Relaxed structures from a DFT study of these cases:
- a Si vacancy with added H near the interface of nitrided SiO2 on 4H-SiC(11-20)
- a Si vacancy near the interface of nitrided SiO2 on 4H-SiC(11-20)

They can include metastable forms and reference structures, such as a clean host or a free molecule. Learned potentials proposed many of the starting structures, and made any amorphous part.

A periodic cell (C68H5N12O60Si106, charge +1, net moment 2 μB), relaxed in r2SCAN:
251
Lattice="10.6618 0 0 0 10.0772 0 0.2082 1.0451 27.3764" pbc="T T T"
Si 2.628 0.178 0.598
C 2.718 2.141 0.566
Si 0.943 2.893 0.637
Si 8.009 0.418 0.722
Si 9.941 5.397 0.681
Si 6.192 7.83 0.715
C 6.296 9.704 0.71
Si 6.262 2.868 0.791
Si 4.58 5.3 0.779
Si 0.927 7.852 0.775
N 7.846 2.167 0.921
N 6.203 4.62 0.908
N 0.866 4.655 0.86
N 4.617 7.052 0.911
N 10 7.147 0.908
N 0.997 9.616 0.857
C 0.034 2.142 2.14
C 8.925 4.683 2.132
C 3.61 9.673 2.136
Si 0.066 0.253 2.173
Si 5.367 0.278 2.207
Si 3.574 2.758 2.204
Si 8.905 2.792 2.182
C 3.573 4.656 2.225
Si 1.809 5.287 2.206
Si 7.156 5.3 2.204
C 1.863 7.168 2.23
C 7.194 7.187 2.166
Si 3.636 7.767 2.209
Si 8.969 7.814 2.186
C 8.953 9.716 2.162
C 5.34 2.161 2.257
Si 2.709 0.234 3.713
Si 8.059 0.264 3.741
C 2.685 2.133 3.735
Si 0.909 2.767 3.725
Si 9.811 5.299 3.731
Si 6.286 7.814 3.74
C 6.276 9.707 3.746
C 8.056 2.167 3.763
Si 6.263 2.783 3.77
C 0.924 4.66 3.756
C 6.275 4.677 3.771
Si 4.484 5.29 3.763
C 4.505 7.19 3.772
C 9.816 7.201 3.764
Si 0.944 7.809 3.759
C 0.927 9.702 3.751
Si 0.047 0.257 5.289
Si 5.381 0.256 5.286
C 0.041 2.15 5.287
C 5.373 2.151 5.304
Si 3.59 2.767 5.277
Si 8.93 2.779 5.297
C 3.593 4.657 5.296
C 8.928 4.669 5.287
Si 1.815 5.289 5.288
Si 7.153 5.3 5.298
C 1.825 7.187 5.3
C 7.16 7.195 5.294
Si 3.604 7.813 5.288
Si 8.934 7.817 5.297
C 3.601 9.702 5.276
C 8.931 9.706 5.297
Si 8.041 0.261 6.836
C 2.708 2.15 6.83
C 8.04 2.155 6.848
Si 0.931 2.774 6.821
Si 6.262 2.779 6.832
C 0.93 4.662 6.833
C 6.264 4.668 6.843
Si 4.485 5.293 6.824
Si 9.819 5.298 6.825
C 4.484 7.19 6.83
C 9.816 7.194 6.846
Si 0.93 7.815 6.826
Si 6.261 7.816 6.823
C 0.931 9.704 6.843
C 6.263 9.704 6.846
Si 2.708 10.335 6.816
Si 3.587 7.815 8.35
C 5.375 2.155 8.376
C 10.707 2.151 8.374
Si 3.596 2.777 8.366
Si 8.933 2.777 8.379
C 3.597 4.664 8.364
C 8.933 4.667 8.377
Si 1.817 5.295 8.361
Si 7.159 5.298 8.37
C 1.807 7.191 8.368
C 7.154 7.194 8.369
Si 8.925 7.817 8.378
C 3.592 9.706 8.371
C 8.926 9.706 8.393
Si 5.369 10.344 8.378
Si 10.703 10.337 8.381
C 2.709 2.154 9.922
C 8.046 2.155 9.938
Si 0.929 2.772 9.91
Si 6.269 2.782 9.899
C 0.934 4.662 9.908
C 6.275 4.67 9.917
Si 4.496 5.294 9.883
Si 9.816 5.295 9.915
C 4.492 7.193 9.874
C 9.779 7.194 9.944
Si 0.916 7.811 9.902
Si 6.252 7.823 9.881
C 0.918 9.701 9.946
Si 2.704 10.34 9.905
Si 8.043 10.342 9.931
C 6.271 9.707 9.951
C 5.397 2.18 11.446
C 3.636 4.674 11.429
Si 1.845 5.283 11.426
C 1.841 7.19 11.403
Si 3.612 7.821 11.386
C 10.712 2.145 11.464
Si 3.598 2.785 11.456
Si 8.934 2.769 11.478
C 8.933 4.667 11.473
Si 7.149 5.28 11.467
C 7.051 7.208 11.515
Si 8.914 7.813 11.509
C 3.592 9.711 11.452
C 8.889 9.702 11.508
Si 10.716 10.326 11.511
Si 5.358 10.357 11.462
C 6.037 7.682 12.462
C 4.711 7.205 12.874
C 2.694 2.16 13.04
Si 0.921 2.745 13.022
Si 6.287 2.812 12.997
C 0.968 4.647 12.983
Si 4.544 5.285 12.967
Si 9.875 5.294 12.984
C 9.902 7.182 12.999
Si 1.035 7.798 12.976
Si 2.716 10.355 12.999
C 8.053 2.154 13.09
C 6.324 4.684 13.051
C 0.972 9.686 13.099
Si 8.163 10.354 13.107
N 2.155 7.108 14.169
Si 5.432 10.505 14.194
N 10.624 2.02 14.345
N 5.273 2.169 14.269
N 3.565 4.641 14.29
Si 1.967 5.382 14.396
Si 3.734 7.832 14.381
N 9.072 9.591 14.41
C 3.764 9.688 14.385
Si 3.678 2.889 14.464
Si 9.065 7.814 14.545
Si 9.056 2.788 14.592
C 9.076 4.677 14.587
Si 7.308 5.34 14.561
Si 10.673 10.356 14.605
N 7.516 7.061 14.654
H 6.715 7.619 14.913
H 3.384 10.033 15.359
O 6.429 9.989 15.371
O 1.044 5.138 15.73
O 6.446 4.795 15.814
O 9.945 7.145 15.77
O 4.368 7.313 15.782
H 8.477 2.275 15.85
Si 10.114 5.511 15.947
O 3.14 2.535 15.966
O 0.545 9.912 16.089
Si 6.464 10.016 16.994
O 4.149 4.674 17.143
Si 5.741 5.007 17.24
Si 4.708 7.596 17.347
Si 3.332 3.302 17.405
O 9.612 5.044 17.405
O 6.416 1.444 17.526
O 5.212 9.126 17.488
O 7.835 9.365 17.49
O 5.881 6.543 17.718
Si 0.585 9.972 17.733
O 0.376 1.434 18.138
O 1.903 3.548 18.08
O 6.4 3.968 18.272
O 3.448 7.367 18.32
O 2.016 9.486 18.298
O 4.231 2.429 18.436
O 10.119 9.098 18.512
Si 5.843 2.49 18.615
Si 8.561 9.251 18.938
Si 0.952 2.641 19.03
Si 9.913 5.01 18.999
O 0.478 6.026 19.304
Si 2.816 8.493 19.304
O 10.336 3.523 19.46
O 7.91 7.984 19.696
O 8.648 5.482 19.896
O 8.306 10.539 19.89
O 4.067 9.218 20.022
O 6.308 2.175 20.102
O 1.831 2.133 20.276
O 1.856 7.879 20.453
Si 0.697 6.793 20.72
Si 8.458 6.872 20.733
Si 7.245 1.144 20.92
O 9.929 7.43 21.172
Si 4.618 9.731 21.455
O 6.207 10.092 21.469
Si 2.388 1.794 21.743
O 3.778 0.991 21.761
O 1.053 5.727 21.888
O 8.075 1.972 22.04
O 7.492 6.654 22.001
O 1.214 0.94 22.473
O 4.317 8.57 22.537
O 2.705 3.119 22.624
O 9.711 4.11 22.611
O 7.032 4.23 22.873
Si 8.346 3.274 22.982
Si 0.202 5.15 23.146
Si 6.865 5.802 23.255
O 5.326 6.298 23.531
Si 4.949 7.867 23.845
O 10.201 6.354 23.97
O 6.399 8.519 24.07
Si 1.038 10.83 24.071
Si 2.343 3.372 24.182
O 1.233 4.526 24.21
O 10.147 10.721 24.435
O 8.581 2.775 24.513
O 1.915 9.571 24.534
O 7.711 5.972 24.637
O 1.667 2.048 24.817
O 8.896 8.251 25.046
O 7.57 10.517 25.009
O 3.616 3.742 25.089
Si 9.11 6.651 25.104
O 4.013 8.207 25.139
Si 8.898 1.338 25.175
Si 7.443 8.93 25.202
Si 2.858 9.16 25.778
Si 4.044 4.001 26.62
O 9.534 6.125 26.579
O 6.922 8.407 26.637
O 3.394 10.486 26.624
O 9.159 1.349 26.769
O 5.595 3.483 26.841
H 0.405 3.626 26.781
O 4.108 5.63 26.848
O 1.891 8.366 26.81
H 5.96 11.095 27.197

A periodic cell (C68H5N12O60Si106, charge +3), relaxed in r2SCAN:
251
Lattice="10.6618 0 0 0 10.0772 0 0.2082 1.0451 27.3764" pbc="T T T"
Si 2.634 0.183 0.588
C 2.726 2.146 0.567
Si 0.951 2.899 0.629
Si 8.016 0.426 0.708
Si 9.942 5.402 0.665
Si 6.197 7.835 0.706
C 6.303 9.709 0.71
Si 6.269 2.875 0.786
Si 4.585 5.305 0.773
Si 0.932 7.857 0.769
N 7.852 2.172 0.928
N 6.208 4.625 0.914
N 0.869 4.66 0.86
N 4.624 7.056 0.918
N 10.005 7.151 0.911
N 1.004 9.621 0.862
C 0.043 2.148 2.143
C 8.932 4.689 2.134
C 3.617 9.678 2.14
Si 0.074 0.26 2.167
Si 5.375 0.284 2.202
Si 3.582 2.762 2.197
Si 8.914 2.799 2.177
C 3.579 4.661 2.227
Si 1.815 5.293 2.198
Si 7.164 5.306 2.2
C 1.869 7.174 2.234
C 7.2 7.194 2.17
Si 3.641 7.773 2.204
Si 8.975 7.82 2.179
C 8.96 9.722 2.16
C 5.348 2.167 2.262
Si 2.718 0.24 3.707
Si 8.07 0.271 3.731
C 2.696 2.139 3.742
Si 0.92 2.773 3.719
Si 9.82 5.305 3.722
Si 6.293 7.82 3.734
C 8.066 2.172 3.769
Si 6.273 2.788 3.766
C 0.932 4.665 3.76
C 6.282 4.682 3.778
Si 4.491 5.294 3.756
C 4.513 7.195 3.777
C 9.825 7.206 3.768
Si 0.952 7.815 3.753
C 0.937 9.708 3.757
C 6.287 9.712 3.752
Si 0.06 0.264 5.284
Si 5.393 0.264 5.279
C 0.053 2.155 5.295
C 5.385 2.157 5.316
Si 3.601 2.773 5.273
Si 8.943 2.784 5.292
C 3.603 4.662 5.304
C 8.938 4.674 5.294
Si 1.824 5.294 5.281
Si 7.165 5.304 5.293
C 1.835 7.192 5.307
C 7.17 7.199 5.306
Si 3.612 7.82 5.279
Si 8.945 7.824 5.291
C 3.614 9.708 5.286
C 8.943 9.711 5.302
Si 2.719 0.267 6.812
Si 8.06 0.269 6.828
C 2.721 2.156 6.843
Si 0.943 2.78 6.818
Si 6.278 2.784 6.83
C 0.941 4.667 6.842
Si 4.495 5.296 6.819
Si 9.831 5.302 6.818
C 4.496 7.195 6.839
Si 0.939 7.821 6.819
Si 6.268 7.825 6.814
C 8.054 2.161 6.859
C 6.276 4.674 6.857
C 9.826 7.198 6.855
C 0.946 9.708 6.853
C 6.279 9.71 6.86
Si 3.586 7.824 8.329
C 5.389 2.163 8.396
C 10.723 2.156 8.388
Si 3.606 2.781 8.368
Si 8.949 2.78 8.377
C 3.607 4.667 8.378
C 8.946 4.671 8.389
Si 1.825 5.296 8.359
Si 7.176 5.296 8.366
C 1.816 7.194 8.377
C 7.173 7.195 8.397
Si 8.949 7.827 8.373
C 3.608 9.713 8.39
C 8.947 9.71 8.401
Si 0.065 10.345 8.38
Si 5.38 10.355 8.367
Si 6.223 7.85 9.826
C 2.726 2.16 9.947
Si 0.939 2.775 9.916
Si 6.285 2.776 9.909
C 0.947 4.666 9.924
C 6.285 4.678 9.933
Si 4.5 5.289 9.883
Si 9.831 5.293 9.914
C 4.496 7.196 9.877
Si 0.942 7.819 9.901
Si 8.075 10.347 9.923
Si 2.728 10.351 9.918
C 8.06 2.158 9.955
C 9.798 7.194 9.958
C 0.948 9.704 9.968
C 6.294 9.709 9.979
Si 3.607 7.845 11.346
C 3.646 4.681 11.448
Si 1.848 5.281 11.44
C 1.862 7.195 11.429
Si 5.391 10.404 11.442
C 10.727 2.149 11.482
C 5.409 2.177 11.48
Si 3.602 2.779 11.481
Si 8.947 2.757 11.496
C 8.952 4.671 11.49
Si 7.164 5.167 11.483
Si 8.996 7.833 11.513
C 3.657 9.714 11.512
C 8.902 9.703 11.513
Si 10.741 10.331 11.52
C 7.047 7.21 11.566
C 6.028 7.322 12.416
C 4.769 7.183 12.885
Si 0.93 2.741 13.045
Si 6.296 2.763 13.047
C 0.978 4.649 13.001
Si 4.546 5.194 12.994
Si 9.884 5.288 13.009
C 9.9 7.185 13.02
Si 1.046 7.814 12.997
C 8.065 2.143 13.103
C 2.714 2.162 13.076
C 6.328 4.638 13.074
C 0.987 9.692 13.121
O 6.354 10.008 13.087
Si 2.751 10.361 13.057
Si 8.136 10.354 13.084
N 2.178 7.111 14.174
N 5.283 2.164 14.342
N 3.568 4.64 14.316
N 10.623 2.023 14.355
Si 1.962 5.383 14.421
Si 3.726 7.829 14.448
N 9.009 9.604 14.409
Si 3.681 2.881 14.522
C 3.787 9.679 14.468
Si 9.06 2.788 14.608
C 9.076 4.677 14.597
Si 7.313 5.323 14.584
N 7.458 7.081 14.575
Si 9.034 7.826 14.554
Si 10.651 10.361 14.615
Si 5.47 10.522 14.618
H 6.763 7.503 15.183
H 3.286 9.933 15.419
O 1.03 5.178 15.742
O 6.439 4.853 15.842
O 4.41 7.233 15.766
O 9.885 7.154 15.783
H 8.47 2.276 15.862
O 3.119 2.539 16.001
Si 10.094 5.521 15.976
O 0.532 9.909 16.073
Si 6.356 10.097 16.857
O 4.126 4.686 17.14
Si 5.713 5.028 17.277
O 7.723 9.399 17.343
Si 3.291 3.328 17.448
O 9.569 5.031 17.402
Si 4.675 7.599 17.354
O 5.135 9.15 17.354
O 6.331 1.495 17.474
Si 0.538 9.992 17.73
O 5.853 6.568 17.75
O 0.339 1.458 18.109
O 1.851 3.575 18.081
O 6.374 3.983 18.286
O 3.374 7.387 18.255
O 1.96 9.503 18.305
O 10.018 9.116 18.4
O 4.186 2.46 18.473
Si 5.799 2.51 18.63
Si 8.458 9.265 18.824
Si 0.904 2.652 19.038
Si 9.865 5.016 19.01
O 0.429 6.038 19.279
Si 2.773 8.497 19.295
O 10.281 3.526 19.458
O 7.845 7.985 19.59
O 8.223 10.552 19.777
O 8.588 5.501 19.868
O 4.073 9.163 19.98
O 6.268 2.174 20.098
O 1.788 2.14 20.268
O 1.812 7.886 20.431
Si 0.639 6.812 20.7
Si 8.397 6.909 20.682
Si 7.222 1.134 20.89
O 9.87 7.472 21.108
Si 4.607 9.707 21.422
O 6.197 10.069 21.429
O 3.758 0.97 21.672
Si 2.376 1.784 21.727
O 0.999 5.745 21.854
O 8.071 1.961 21.991
O 7.445 6.689 21.958
O 1.213 0.929 22.465
O 4.302 8.568 22.52
O 2.728 3.095 22.61
O 9.71 4.09 22.587
O 7.036 4.242 22.816
Si 8.334 3.267 22.946
Si 0.187 5.142 23.127
Si 6.852 5.808 23.218
O 5.313 6.296 23.51
Si 4.938 7.864 23.83
O 10.19 6.34 23.96
O 6.386 8.519 24.062
Si 1.028 10.834 24.065
Si 2.349 3.369 24.163
O 1.247 4.531 24.168
O 10.135 10.727 24.421
O 8.548 2.767 24.479
O 1.901 9.575 24.54
O 7.7 5.971 24.602
O 1.66 2.055 24.805
O 8.886 8.245 25.036
O 7.558 10.513 25.015
O 3.614 3.742 25.085
Si 9.096 6.645 25.087
O 4.006 8.206 25.127
Si 8.883 1.341 25.157
Si 7.434 8.925 25.192
Si 2.856 9.162 25.769
Si 4.049 4.005 26.609
O 9.522 6.128 26.573
O 6.922 8.402 26.635
O 3.397 10.485 26.625
O 9.156 1.369 26.754
O 5.599 3.487 26.845
H 0.407 3.627 26.78
O 4.112 5.633 26.85
O 1.9 8.366 26.815
H 5.965 11.099 27.198

A periodic cell (C68H5N12O60Si106, charge +3), relaxed in r2SCAN:
251
Lattice="10.6618 0 0 0 10.0772 0 0.2082 1.0451 27.3764" pbc="T T T"
Si 2.636 0.185 0.588
C 2.728 2.145 0.561
Si 0.954 2.897 0.625
Si 8.02 0.418 0.712
Si 9.951 5.401 0.667
Si 6.2 7.832 0.707
C 6.306 9.705 0.708
Si 6.272 2.87 0.777
Si 4.589 5.302 0.769
Si 0.934 7.858 0.767
N 7.855 2.167 0.917
N 6.212 4.622 0.905
N 0.875 4.658 0.857
N 4.627 7.053 0.915
N 10.009 7.15 0.909
N 1.007 9.62 0.859
C 0.045 2.144 2.136
C 8.936 4.685 2.127
C 3.62 9.675 2.135
Si 0.075 0.257 2.164
Si 5.377 0.28 2.198
Si 3.585 2.76 2.191
Si 8.916 2.795 2.168
C 3.583 4.657 2.222
Si 1.82 5.29 2.194
Si 7.167 5.302 2.193
C 1.873 7.17 2.228
C 7.203 7.189 2.167
Si 3.645 7.77 2.202
Si 8.978 7.816 2.177
C 8.963 9.717 2.16
C 5.351 2.163 2.252
Si 2.72 0.235 3.702
Si 8.071 0.265 3.727
C 2.697 2.134 3.733
Si 0.922 2.769 3.712
Si 9.823 5.3 3.716
Si 0.956 7.81 3.749
Si 6.297 7.815 3.734
C 6.288 9.706 3.747
C 8.067 2.167 3.758
Si 6.275 2.784 3.756
C 0.935 4.661 3.754
C 6.285 4.677 3.769
Si 4.495 5.291 3.751
C 4.517 7.191 3.774
C 9.829 7.201 3.763
C 0.94 9.703 3.75
Si 0.061 0.257 5.276
Si 5.394 0.256 5.274
C 0.053 2.15 5.285
C 5.384 2.15 5.302
Si 3.602 2.767 5.264
Si 8.944 2.779 5.279
C 3.605 4.656 5.297
C 8.94 4.668 5.283
Si 1.827 5.29 5.274
Si 7.167 5.3 5.284
C 1.84 7.187 5.301
C 7.173 7.194 5.305
Si 3.618 7.813 5.28
Si 8.947 7.818 5.285
C 3.615 9.701 5.279
C 8.945 9.705 5.292
Si 8.058 0.26 6.815
C 2.719 2.148 6.832
C 8.052 2.153 6.841
Si 0.944 2.774 6.806
Si 6.276 2.777 6.813
C 0.943 4.661 6.834
C 6.276 4.667 6.843
Si 4.497 5.292 6.812
Si 9.833 5.297 6.805
C 4.502 7.188 6.84
C 9.832 7.191 6.846
Si 0.946 7.814 6.815
Si 6.276 7.815 6.826
C 0.947 9.701 6.844
Si 2.72 10.335 6.804
C 6.28 9.701 6.851
Si 1.829 5.292 8.349
Si 7.175 5.298 8.349
Si 3.603 7.814 8.343
C 10.719 2.149 8.373
C 5.384 2.151 8.373
Si 3.604 2.774 8.354
Si 8.946 2.774 8.354
C 3.606 4.66 8.369
C 8.943 4.663 8.371
C 1.829 7.188 8.372
C 7.174 7.192 8.409
Si 8.949 7.816 8.363
C 3.608 9.704 8.38
C 8.946 9.702 8.384
Si 5.378 10.338 8.358
Si 10.722 10.336 8.365
C 8.049 2.149 9.925
C 2.716 2.151 9.93
Si 0.935 2.77 9.897
Si 6.278 2.775 9.873
C 0.944 4.66 9.913
C 6.277 4.672 9.907
Si 4.495 5.291 9.874
Si 9.833 5.288 9.887
C 4.51 7.185 9.889
C 9.82 7.184 9.935
Si 0.961 7.809 9.899
Si 6.256 7.806 9.908
Si 2.722 10.336 9.902
Si 8.06 10.337 9.895
C 0.943 9.697 9.952
C 6.288 9.693 9.97
C 5.382 2.18 11.425
Si 8.939 2.758 11.446
C 3.629 4.684 11.44
Si 7.157 5.209 11.434
Si 1.839 5.285 11.428
C 1.887 7.193 11.43
Si 3.685 7.808 11.413
Si 5.359 10.399 11.416
C 10.713 2.144 11.462
Si 3.581 2.785 11.458
C 8.938 4.662 11.46
Si 8.974 7.8 11.469
C 3.628 9.7 11.488
C 8.904 9.689 11.47
Si 10.734 10.327 11.495
C 7.093 7.213 11.589
C 6.328 7.337 12.815
Si 0.908 2.74 13.023
Si 6.261 2.751 12.965
C 0.955 4.644 12.996
C 6.277 4.608 13.001
Si 4.508 5.249 12.985
Si 9.87 5.277 12.968
C 4.842 7.201 12.952
C 9.918 7.172 12.989
Si 1.067 7.815 12.981
Si 2.716 10.354 13.018
Si 8.155 10.377 13.016
C 8.033 2.146 13.052
C 2.686 2.159 13.054
C 0.963 9.691 13.104
N 7.134 7.186 14.068
N 2.19 7.123 14.173
N 10.592 2.02 14.343
N 5.263 2.171 14.277
N 3.526 4.649 14.312
N 9.007 9.609 14.34
Si 5.396 10.516 14.279
Si 7.232 5.214 14.448
Si 1.916 5.412 14.418
Si 3.767 7.82 14.442
Si 8.964 7.875 14.381
C 3.747 9.679 14.412
Si 3.651 2.889 14.489
C 9 4.668 14.545
Si 9.015 2.76 14.573
Si 10.648 10.355 14.605
H 6.545 7.487 14.855
H 3.358 9.998 15.394
O 6.425 9.966 15.392
O 0.881 5.332 15.696
O 9.403 7.119 15.744
H 8.415 2.271 15.828
O 6.438 5.07 15.806
O 4.415 7.326 15.831
Si 9.929 5.539 15.948
O 3.141 2.54 15.988
O 0.468 9.872 16.08
Si 6.456 10.028 17.034
O 4.153 4.694 17.116
Si 5.723 5.075 17.272
Si 3.334 3.325 17.433
O 9.505 5.061 17.406
Si 4.683 7.635 17.423
O 6.404 1.473 17.494
O 5.181 9.167 17.512
O 7.82 9.366 17.507
Si 0.553 9.986 17.743
O 5.85 6.584 17.817
O 0.369 1.465 18.078
O 1.893 3.576 18.066
O 6.441 3.979 18.181
O 3.384 7.386 18.317
O 1.992 9.507 18.28
O 4.252 2.478 18.456
O 10.098 9.11 18.519
Si 5.868 2.521 18.608
Si 0.929 2.659 19.014
Si 9.851 5.021 19.011
Si 8.543 9.252 18.969
O 0.414 6.045 19.283
Si 2.764 8.514 19.321
O 10.295 3.527 19.415
O 7.876 7.984 19.698
O 8.589 5.481 19.906
O 8.3 10.553 19.895
O 4.034 9.211 20.02
O 6.358 2.229 20.081
O 1.799 2.143 20.254
O 1.791 7.898 20.443
Si 0.646 6.796 20.717
Si 8.411 6.874 20.753
Si 7.243 1.167 20.931
O 9.884 7.434 21.171
O 6.18 10.12 21.427
Si 4.595 9.745 21.451
O 3.759 1.013 21.718
Si 2.365 1.81 21.73
O 1.019 5.719 21.86
O 7.448 6.66 22.013
O 8.063 1.976 22.059
O 1.203 0.944 22.457
O 4.311 8.59 22.536
O 2.688 3.134 22.604
O 9.698 4.106 22.61
O 7.018 4.233 22.887
Si 8.333 3.282 23.003
Si 0.188 5.149 23.142
Si 6.839 5.802 23.276
O 5.303 6.306 23.545
Si 4.944 7.881 23.845
O 10.184 6.357 23.954
O 6.397 8.529 24.061
Si 1.03 10.839 24.059
Si 2.338 3.384 24.169
O 1.235 4.545 24.2
O 10.139 10.727 24.42
O 8.576 2.784 24.53
O 1.91 9.583 24.528
O 7.697 5.979 24.648
O 1.658 2.06 24.799
O 8.894 8.257 25.042
O 7.565 10.524 25.019
O 3.615 3.744 25.078
Si 9.103 6.657 25.098
O 4.013 8.222 25.139
Si 8.898 1.341 25.175
Si 7.441 8.935 25.196
Si 2.855 9.173 25.768
Si 4.051 4.004 26.604
O 9.54 6.13 26.572
O 6.924 8.404 26.632
O 3.397 10.494 26.62
O 9.174 1.345 26.769
O 5.602 3.485 26.834
H 0.41 3.627 26.775
O 4.115 5.632 26.844
O 1.897 8.374 26.806
H 5.97 11.096 27.195
